First-principles data

RhAuCs2F6 (#225) (in the unit cell of Cs2AgRhF6) was studied in DD-r2SCANH, where its calculated lowest direct bandgap equals 3.921 eV and its median photon energy of the optical transitions equals 11.21 eV.
Within HSE06, SrO2 (strontium peroxide) (#15) ([010], [001] shear strain component = +0.75%) is found to have a calculated Eg of 5.06 eV.